Computed values

When Cs2I3(HF2) in C2/m is calculated with DD-r2SCANH with spin-orbit coupling, the excess of the least direct gap over the band gap by DD-r2SCANH is 0.03 eV.
We ran DD-r2SCANH with spin-orbit coupling on NaTa(BO3)2 in R-3 and found that its excess of the least direct gap over the band gap by DD-r2SCANH is 0.34 eV.
When Ba3Pb5S8 in R3m is calculated with DD-r2SCANH with spin-orbit coupling, the excess of the least direct gap over the band gap by DD-r2SCANH is 0.00 eV.
When PtSnS in Pca21 is calculated with DD-r2SCANH with spin-orbit coupling, the excess of the least direct gap over the band gap by DD-r2SCANH is 0.19 eV.
We ran DD-r2SCANH with spin-orbit coupling on BiInO3 in R3c and found that its excess of the least direct gap over the band gap by DD-r2SCANH is 0.18 eV.
When InAlTeO6 in P312 is calculated with DD-r2SCANH with spin-orbit coupling, the excess of the least direct gap over the band gap by DD-r2SCANH is 0.14 eV.
When ThAg2P2 in P-3m1 is calculated with DD-r2SCANH with spin-orbit coupling, the excess of the least direct gap over the band gap by DD-r2SCANH is 0.36 eV.
When Li2HgO2 in I4/mmm is calculated with DD-r2SCANH with spin-orbit coupling, the excess of the least direct gap over the band gap by DD-r2SCANH is 0.04 eV.
When SbOCl in Pnma is calculated with DD-r2SCANH with spin-orbit coupling, the excess of the least direct gap over the band gap by DD-r2SCANH is 0.17 eV.
We ran DD-r2SCANH with spin-orbit coupling on Pb2La2O7 in Fd-3m and found that its excess of the least direct gap over the band gap by DD-r2SCANH is 0.00 eV.
We ran DD-r2SCANH with spin-orbit coupling on CaSnSiO5 in C2/c and found that its excess of the least direct gap over the band gap by DD-r2SCANH is 0.13 eV.
We ran DD-r2SCANH with spin-orbit coupling on Rb2Li2HfSe4 in C222 and found that its excess of the least direct gap over the band gap by DD-r2SCANH is 0.08 eV.
We ran DD-r2SCANH with spin-orbit coupling on CsGeICl2 in Cm and found that its excess of the least direct gap over the band gap by DD-r2SCANH is 0.00 eV.
We ran DD-r2SCANH with spin-orbit coupling on AgNbO3 in R3c and found that its excess of the least direct gap over the band gap by DD-r2SCANH is 0.11 eV.
When BaSbO2Cl in Cmcm is calculated with DD-r2SCANH with spin-orbit coupling, the excess of the least direct gap over the band gap by DD-r2SCANH is 0.02 eV.
When BaCa2GeF2 in P-3m1 is calculated with DD-r2SCANH with spin-orbit coupling, the excess of the least direct gap over the band gap by DD-r2SCANH is 0.00 eV.
We ran DD-r2SCANH with spin-orbit coupling on SrY2Te4 in P2/m and found that its excess of the least direct gap over the band gap by DD-r2SCANH is 0.00 eV.
We ran DD-r2SCANH on TiPN3 in Cc and found that its excess of the least direct gap over the band gap by DD-r2SCANH is 0.19 eV.
We ran DD-r2SCANH with spin-orbit coupling on double perovskite Sr2CdWO6 in P21/c and found that its excess of the least direct gap over the band gap by DD-r2SCANH is 0.05 eV.
We ran DD-r2SCANH with spin-orbit coupling on Ba(NO2)I in Pnma and found that its excess of the least direct gap over the band gap by DD-r2SCANH is 0.00 eV.
When β-SrNH is calculated with DD-r2SCANH with spin-orbit coupling, the excess of the least direct gap over the band gap by DD-r2SCANH is 0.00 eV.
We ran DD-r2SCANH with spin-orbit coupling on Sr2PbSe3 in P-3m1 and found that its excess of the least direct gap over the band gap by DD-r2SCANH is 0.00 eV.
When Bi4Re2O13 in Pc is calculated with DD-r2SCANH with spin-orbit coupling, the excess of the least direct gap over the band gap by DD-r2SCANH is 0.03 eV.
We ran DD-r2SCANH with spin-orbit coupling on defect chalcopyrite ZnGa2Te4 and found that its excess of the least direct gap over the band gap by DD-r2SCANH is 0.21 eV.